First-principles data

We ran rev-vdW-DF2//r2SCAN+rVV10 on the reaction Cl* + SiH3* → SiH3Cl (ligand's removal by a reducing agent's fragment; following SiH3Cl → SiH3* + Cl*; the grafted Si is bonded to four Ta of the surface) on clean (110) surface of Ta (surface cell area 1.23 nm²) (remark: not checked against measurements) and found that its energy of reaction to the separated products is 3.52 eV.
When CH2OH* → CHOH* + H* on the Al-terminated NiAl(100) surface is calculated with r2SCAN+rVV10//rev-vdW-DF2 (remark: not checked against measurements), the ΔE of reaction with adsorbates at infinite separation is 0.34 eV.
When CHOH(ads) → CH(ads) + OH(ads) on ScSi(010) (Sc/Si termination, cell axes c < a < b) is calculated with r2SCAN+rVV10//rev-vdW-DF2 (remark: not checked against measurements), the ΔE of reaction with adsorbates at infinite separation is -2.28 eV.
When the reaction Si-O + NH3 → Si-NH2 + H-O of one molecule with one Si-O bond in amorphous SiO2 of low density (lowest found in a search over such bonds) is calculated with r2SCAN on r2SCAN+rVV10 geometries (remark: the same calculation in r2SCAN+rVV10 missed its lab check on reaction energies; the glass is a bond-switching model), the ΔrE relative to the infinitely separated molecule and glass, negative if exoergic is 0.01 eV.